Computed values

Within r2SCAN+rVV10, Pt₃P₇ [Pca2₁] is found to have an enthalpy of formation of -0.70 eV atom⁻¹.

Within r2SCAN, ScB [R3̄m] is found to have an enthalpy of formation of -0.65 eV atom⁻¹.

Within r2SCAN+rVV10, Bi2Ge2S5 [Pnma] is found to have an enthalpy of formation of -0.35 eV atom⁻¹.

Within r2SCAN+rVV10, GaSi₂Sb [P3] is found to have an enthalpy of formation of -0.03 eV atom⁻¹.

Mg₃O₂(SeO₃) [P1̄] was studied in r2SCAN+rVV10, where its enthalpy of formation equals -2.29 eV atom⁻¹.

AlCrGeSe₅ [C2/m] was studied in r2SCAN+rVV10, where its enthalpy of formation equals -0.65 eV atom⁻¹.

CaPd₄Si₂ [P4₂/mnm] was studied in r2SCAN, where its enthalpy of formation equals -0.77 eV atom⁻¹.

Within r2SCAN, Nb₁₂Sb₄H [P4̄m2] is found to have an enthalpy of formation of -0.36 eV atom⁻¹.